Computed values

- amorphous In-Ga-Zn oxide (In:Ga:Zn = 2:2:1), interstitial H (charge 0; as H on metal; nearest metals Zn at 1.7 Å, Ga at 1.9 Å, In at 2.9 Å, Ga at 3.1 Å and In at 3.1 Å): HSE06 on r2SCAN geometries (remark: not checked against measurements; a learned potential made the glass; the structure isn't a minimum in HSE06; this form is never the stable one in HSE06) RMS field spread σ_B of the whole In, Ga and H EPR hyperfine pattern about its center of gravity 15.6 mT, rms EPR linewidth ΔB_rms (whole pattern, In, Ga and H hyperfine structure, top-contributing nucleus left out) 7.7 mT, participation ratio (PR) of the spin density as a fraction of a roughly 170-atom cell 0.044
- amorphous Ga-Zn-O with Ga:Zn = 5:1, O vacancy (charge +1; the missing O was bonded to 3 Ga; nearest metals Ga at 1.6 Å, Ga at 2.0 Å, Ga at 2.1 Å, Zn at 3.1 Å and Ga at 3.1 Å): LAK on r2SCAN geometries (remark: not checked against measurements; a learned potential made the glass; this form is never the stable one in HSE06) RMS field spread σ_B of the whole In, Ga and H EPR hyperfine pattern about its center of gravity 134.6 mT, rms EPR linewidth ΔB_rms (whole pattern, In, Ga and H hyperfine structure, top-contributing nucleus left out) 6.5 mT, participation ratio (PR) of the spin density as a fraction of a roughly 170-atom cell 0.027
- amorphous Ga-Zn-O with Ga:Zn = 1:1, O vacancy (charge +1; the missing O was bonded to 1 Ga and 2 Zn; nearest metals Ga at 1.7 Å, Zn at 2.0 Å, Zn at 2.1 Å, Zn at 2.9 Å and Zn at 3.8 Å): HSE06 on r2SCAN geometries (remark: not checked against measurements; a learned potential made the glass; this form is never the stable one in HSE06) RMS field spread σ_B of the whole In, Ga and H EPR hyperfine pattern about its center of gravity 92.9 mT, rms EPR linewidth ΔB_rms (whole pattern, In, Ga and H hyperfine structure, top-contributing nucleus left out) 2.0 mT, participation ratio (PR) of the spin density as a fraction of a roughly 160-atom cell 0.030
- amorphous indium gallium zinc oxide with an atomic ratio of In:Ga:Zn = 1:1:2, O vacancy (charge +1; the missing O was bonded to 1 In, 1 Ga and 2 Zn; nearest metals Zn at 1.8 Å, Zn at 2.1 Å, In at 2.1 Å, Ga at 2.4 Å and Zn at 3.5 Å): r2SCAN meta-GGA (remark: not checked against measurements; a learned potential made the glass; it may ionize in a larger cell; this form is never the stable one in HSE06) RMS field spread σ_B of the whole In, Ga and H EPR hyperfine pattern about its center of gravity 30.8 mT, rms EPR linewidth ΔB_rms (whole pattern, In, Ga and H hyperfine structure, top-contributing nucleus left out) 17.0 mT, participation ratio (PR) of the spin density as a fraction of a roughly 160-atom cell 0.072
- low-density non-crystalline InGaZnO₄ (mass density 5.24 g/cm³), O vacancy holding two H (charge +1; as one H on metal and a hydroxyl; the missing O was bonded to 1 In, 1 Ga and 1 Zn; nearest metals Ga at 1.7 Å, Zn at 2.0 Å, Zn at 2.9 Å, In at 3.0 Å and In at 3.6 Å): r2SCAN meta-GGA (remark: not checked against measurements; a learned potential made the glass) RMS field spread σ_B of the whole In, Ga and H EPR hyperfine pattern about its center of gravity 510.2 mT, rms EPR linewidth ΔB_rms (whole pattern, In, Ga and H hyperfine structure, top-contributing nucleus left out) 50.4 mT, participation ratio (PR) of the spin density as a fraction of a roughly 170-atom cell 0.039
- amorphous indium gallium zinc oxide with an atomic ratio of In:Ga:Zn = 2:1:1, O vacancy holding two H (charge +1; as two H on metals; the missing O was bonded to 1 In, 1 Ga and 1 Zn; nearest metals Zn at 1.7 Å, Ga at 2.0 Å, In at 2.3 Å, Ga at 2.8 Å and Zn at 3.6 Å): HSE06 on r2SCAN geometries (remark: not checked against measurements; a learned potential made the glass; the structure isn't a minimum in HSE06; this form is never the stable one in HSE06) RMS field spread σ_B of the whole In, Ga and H EPR hyperfine pattern about its center of gravity 18.7 mT, rms EPR linewidth ΔB_rms (whole pattern, In, Ga and H hyperfine structure, top-contributing nucleus left out) 13.9 mT, participation ratio (PR) of the spin density as a fraction of a roughly 170-atom cell 0.049
- amorphous indium gallium zinc oxide with an atomic ratio of In:Ga:Zn = 1:2:1, O vacancy (charge +1; the missing O was bonded to 1 In, 1 Ga and 1 Zn; nearest metals Ga at 1.9 Å, Zn at 2.3 Å, In at 2.5 Å, Ga at 3.2 Å and Zn at 3.2 Å): HSE06 on r2SCAN geometries (remark: not checked against measurements; a learned potential made the glass; this form is never the stable one in HSE06) RMS field spread σ_B of the whole In, Ga and H EPR hyperfine pattern about its center of gravity 87.5 mT, rms EPR linewidth ΔB_rms (whole pattern, In, Ga and H hyperfine structure, top-contributing nucleus left out) 26.0 mT, participation ratio (PR) of the spin density as a fraction of a roughly 170-atom cell 0.031
- Ga₂O₃ with an amorphous structure, O vacancy (charge +1): LAK on r2SCAN geometries (remark: not checked against measurements; a learned potential made the glass; such forms are almost never the stable ones; some sites may ionize in a larger cell; some sites aren't minima in HSE06) standard deviation of the full EPR spectrum due to In, Ga and H hyperfine coupling, averaged over 35 sites 113.4 mT, narrowest overall EPR linewidth (standard deviation) from In, Ga and H hyperfine interactions across 35 sites 53.6 mT, square root of the second central moment of the full In, Ga and H EPR hyperfine pattern, maximum over 35 sites 218.8 mT, 1σ spread over 35 sites in the rms width of the full EPR spectrum due to In, Ga and H hyperfine splittings 40.2 mT
- amorphous In-Zn-O with In:Zn = 5:1, O vacancy holding two H (charge +1; as two H on metals; the missing O was bonded to 4 In and 1 Zn; nearest metals Zn at 1.9 Å, In at 2.4 Å, In at 2.6 Å, In at 2.8 Å and In at 2.8 Å): LAK on r2SCAN geometries (remark: not checked against measurements; a learned potential made the glass; the structure isn't a minimum in HSE06; this form is never the stable one in HSE06) RMS field spread σ_B of the whole In, Ga and H EPR hyperfine pattern about its center of gravity 31.7 mT, rms EPR linewidth ΔB_rms (whole pattern, In, Ga and H hyperfine structure, top-contributing nucleus left out) 20.0 mT, participation ratio (PR) of the spin density as a fraction of a roughly 170-atom cell 0.061
- amorphous indium gallium zinc oxide with an atomic ratio of In:Ga:Zn = 3:1:2, O vacancy holding two H (charge +1; as two H on metals; the missing O was bonded to 2 In, 1 Ga and 1 Zn; nearest metals In at 2.1 Å, In at 2.1 Å, Ga at 2.3 Å, Zn at 2.8 Å and Ga at 3.3 Å): HSE06 on r2SCAN geometries (remark: not checked against measurements; a learned potential made the glass; this form is never the stable one in HSE06) RMS field spread σ_B of the whole In, Ga and H EPR hyperfine pattern about its center of gravity 18.1 mT, rms EPR linewidth ΔB_rms (whole pattern, In, Ga and H hyperfine structure, top-contributing nucleus left out) 7.6 mT, participation ratio (PR) of the spin density as a fraction of a roughly 170-atom cell 0.035
- amorphous In-Ga-Zn oxide (In:Ga:Zn = 2:3:1), interstitial H (charge 0; as H on metal; nearest metals Zn at 1.8 Å, Ga at 2.6 Å, Ga at 2.7 Å, Ga at 2.9 Å and Zn at 3.1 Å): HSE06 on r2SCAN geometries (remark: not checked against measurements; a learned potential made the glass; this form is never the stable one in HSE06) RMS field spread σ_B of the whole In, Ga and H EPR hyperfine pattern about its center of gravity 19.7 mT, rms EPR linewidth ΔB_rms (whole pattern, In, Ga and H hyperfine structure, top-contributing nucleus left out) 2.1 mT, participation ratio (PR) of the spin density as a fraction of a roughly 170-atom cell 0.026
- amorphous In-Ga-Zn oxide (In:Ga:Zn = 5:1:6), O vacancy holding two H (charge +1; as two H on metals; the missing O was bonded to 4 Zn; nearest metals Zn at 1.8 Å, Zn at 1.9 Å, Zn at 1.9 Å, Zn at 2.1 Å and Ga at 3.5 Å): r2SCAN meta-GGA (remark: not checked against measurements; a learned potential made the glass; the structure isn't a minimum in HSE06; this form is never the stable one in HSE06) RMS field spread σ_B of the whole In, Ga and H EPR hyperfine pattern about its center of gravity 14.4 mT, rms EPR linewidth ΔB_rms (whole pattern, In, Ga and H hyperfine structure, top-contributing nucleus left out) 7.5 mT, participation ratio (PR) of the spin density as a fraction of a roughly 160-atom cell 0.063
- amorphous indium gallium zinc oxide with an atomic ratio of In:Ga:Zn = 1:3:2, O vacancy (charge +1; the missing O was bonded to 2 In and 2 Zn; nearest metals In at 1.9 Å, In at 2.3 Å, Zn at 2.3 Å, Zn at 2.4 Å and Zn at 3.4 Å): HSE06 on r2SCAN geometries (remark: not checked against measurements; a learned potential made the glass; this form is never the stable one in HSE06) RMS field spread σ_B of the whole In, Ga and H EPR hyperfine pattern about its center of gravity 407.7 mT, rms EPR linewidth ΔB_rms (whole pattern, In, Ga and H hyperfine structure, top-contributing nucleus left out) 50.3 mT, participation ratio (PR) of the spin density as a fraction of a roughly 170-atom cell 0.041
- amorphous In-Ga-O with In:Ga = 1:1, O vacancy (charge +1; the missing O was bonded to 2 In and 1 Ga; nearest metals In at 2.1 Å, In at 2.3 Å, Ga at 3.3 Å, In at 3.4 Å and In at 3.6 Å): LAK on r2SCAN geometries (remark: not checked against measurements; a learned potential made the glass; it may ionize in a larger cell; this form is never the stable one in HSE06) RMS field spread σ_B of the whole In, Ga and H EPR hyperfine pattern about its center of gravity 490.2 mT, rms EPR linewidth ΔB_rms (whole pattern, In, Ga and H hyperfine structure, top-contributing nucleus left out) 48.5 mT, participation ratio (PR) of the spin density as a fraction of a roughly 180-atom cell 0.038
- amorphous In-Zn-O with In:Zn = 1:3, O vacancy (charge +1; the missing O was bonded to 2 In and 1 Zn; nearest metals Zn at 1.8 Å, In at 2.2 Å, In at 2.3 Å, Zn at 3.2 Å and Zn at 3.3 Å): HSE06 on r2SCAN geometries (remark: not checked against measurements; a learned potential made the glass; it may ionize in a larger cell; this form is never the stable one in HSE06) RMS field spread σ_B of the whole In, Ga and H EPR hyperfine pattern about its center of gravity 398.3 mT, rms EPR linewidth ΔB_rms (whole pattern, In, Ga and H hyperfine structure, top-contributing nucleus left out) 26.3 mT, participation ratio (PR) of the spin density as a fraction of a roughly 150-atom cell 0.045
- amorphous indium gallium zinc oxide with an atomic ratio of In:Ga:Zn = 4:1:1, O vacancy (charge +1; the missing O was bonded to 1 In, 1 Ga and 2 Zn; nearest metals Ga at 1.8 Å, In at 2.3 Å, Zn at 2.3 Å, Zn at 2.5 Å and Zn at 3.4 Å): LAK on r2SCAN geometries (remark: not checked against measurements; a learned potential made the glass; it may ionize in a larger cell; this form is never the stable one in HSE06) RMS field spread σ_B of the whole In, Ga and H EPR hyperfine pattern about its center of gravity 68.0 mT, rms EPR linewidth ΔB_rms (whole pattern, In, Ga and H hyperfine structure, top-contributing nucleus left out) 24.1 mT, participation ratio (PR) of the spin density as a fraction of a roughly 170-atom cell 0.045
- amorphous In-Ga-O with In:Ga = 1:5, O vacancy (charge +1; the missing O was bonded to 1 In and 3 Ga; nearest metals Ga at 1.9 Å, Ga at 2.2 Å, Ga at 2.3 Å, In at 2.5 Å and Ga at 3.4 Å): LAK on r2SCAN geometries (remark: not checked against measurements; a learned potential made the glass; this form is never the stable one in HSE06) RMS field spread σ_B of the whole In, Ga and H EPR hyperfine pattern about its center of gravity 91.2 mT, rms EPR linewidth ΔB_rms (whole pattern, In, Ga and H hyperfine structure, top-contributing nucleus left out) 16.4 mT, participation ratio (PR) of the spin density as a fraction of a roughly 180-atom cell 0.038
- amorphous indium gallium zinc oxide with an atomic ratio of In:Ga:Zn = 2:1:2, O vacancy (charge +1; the missing O was bonded to 2 Ga and 1 Zn; nearest metals Ga at 1.7 Å, Zn at 2.0 Å, Ga at 2.3 Å, Zn at 3.0 Å and In at 3.1 Å): r2SCAN meta-GGA (remark: not checked against measurements; a learned potential made the glass; it may ionize in a larger cell; this form is never the stable one in HSE06) RMS field spread σ_B of the whole In, Ga and H EPR hyperfine pattern about its center of gravity 88.0 mT, rms EPR linewidth ΔB_rms (whole pattern, In, Ga and H hyperfine structure, top-contributing nucleus left out) 32.3 mT, participation ratio (PR) of the spin density as a fraction of a roughly 160-atom cell 0.047
- amorphous indium gallium zinc oxide with an atomic ratio of In:Ga:Zn = 2:1:3, O vacancy (charge +1; the missing O was bonded to 2 In and 2 Zn; nearest metals In at 1.8 Å, Zn at 1.8 Å, Zn at 2.4 Å, In at 2.4 Å and Zn at 3.7 Å): LAK on r2SCAN geometries (remark: not checked against measurements; a learned potential made the glass; it may ionize in a larger cell; this form is never the stable one in HSE06) RMS field spread σ_B of the whole In, Ga and H EPR hyperfine pattern about its center of gravity 339.7 mT, rms EPR linewidth ΔB_rms (whole pattern, In, Ga and H hyperfine structure, top-contributing nucleus left out) 16.8 mT, participation ratio (PR) of the spin density as a fraction of a roughly 160-atom cell 0.048
- amorphous indium gallium zinc oxide with an atomic ratio of In:Ga:Zn = 1:3:6, O vacancy (charge +1; the missing O was bonded to 1 Ga and 3 Zn; nearest metals Ga at 1.6 Å, Zn at 2.0 Å, Zn at 2.0 Å, Zn at 2.6 Å and Zn at 3.5 Å): HSE06 on r2SCAN geometries (remark: not checked against measurements; a learned potential made the glass; this form is never the stable one in HSE06) RMS field spread σ_B of the whole In, Ga and H EPR hyperfine pattern about its center of gravity 68.1 mT, rms EPR linewidth ΔB_rms (whole pattern, In, Ga and H hyperfine structure, top-contributing nucleus left out) 3.3 mT, participation ratio (PR) of the spin density as a fraction of a roughly 150-atom cell 0.041
- amorphous In-Zn-O with In:Zn = 2:1, O vacancy holding one H (charge 0; with one electron trapped on metals): LAK on r2SCAN geometries (remark: not checked against measurements; a learned potential made the glass; such forms are almost never the stable ones; most sites may ionize in a larger cell; some sites aren't minima in HSE06) standard deviation of the full EPR spectrum due to In, Ga and H hyperfine coupling, averaged over 4 sites 340.1 mT, narrowest overall EPR linewidth (standard deviation) from In, Ga and H hyperfine interactions across 4 sites 249.0 mT, square root of the second central moment of the full In, Ga and H EPR hyperfine pattern, maximum over 4 sites 474.9 mT, 1σ spread over 4 sites in the rms width of the full EPR spectrum due to In, Ga and H hyperfine splittings 104.0 mT
- amorphous In-Ga-Zn oxide (In:Ga:Zn = 4:2:3), O vacancy (charge +1; the missing O was bonded to 3 In and 1 Zn; nearest metals Zn at 2.0 Å, In at 2.1 Å, In at 2.5 Å, In at 3.0 Å and Zn at 3.6 Å): r2SCAN meta-GGA (remark: not checked against measurements; a learned potential made the glass; it may ionize in a larger cell; this form is never the stable one in HSE06) RMS field spread σ_B of the whole In, Ga and H EPR hyperfine pattern about its center of gravity 250.1 mT, rms EPR linewidth ΔB_rms (whole pattern, In, Ga and H hyperfine structure, top-contributing nucleus left out) 44.7 mT, participation ratio (PR) of the spin density as a fraction of a roughly 170-atom cell 0.091
- amorphous Ga-Zn oxide (Ga:Zn = 1:2), O vacancy (charge +1; the missing O was bonded to 4 Zn; nearest metals Zn at 1.7 Å, Zn at 2.1 Å, Zn at 2.1 Å, Zn at 2.6 Å and Zn at 3.2 Å): HSE06 on r2SCAN geometries (remark: not checked against measurements; a learned potential made the glass; this form is never the stable one in HSE06) RMS field spread σ_B of the whole In, Ga and H EPR hyperfine pattern about its center of gravity 4.7 mT, rms EPR linewidth ΔB_rms (whole pattern, In, Ga and H hyperfine structure, top-contributing nucleus left out) 1.7 mT, participation ratio (PR) of the spin density as a fraction of a roughly 160-atom cell 0.060
- amorphous indium gallium zinc oxide with an atomic ratio of In:Ga:Zn = 10:1:1, O vacancy (charge +1; the missing O was bonded to 2 Ga and 1 Zn; nearest metals Ga at 1.8 Å, Ga at 1.9 Å, Zn at 2.1 Å, Ga at 3.2 Å and In at 3.5 Å): LAK on r2SCAN geometries (remark: not checked against measurements; a learned potential made the glass; it may ionize in a larger cell; this form is never the stable one in HSE06) RMS field spread σ_B of the whole In, Ga and H EPR hyperfine pattern about its center of gravity 43.4 mT, rms EPR linewidth ΔB_rms (whole pattern, In, Ga and H hyperfine structure, top-contributing nucleus left out) 32.8 mT, participation ratio (PR) of the spin density as a fraction of a roughly 180-atom cell 0.065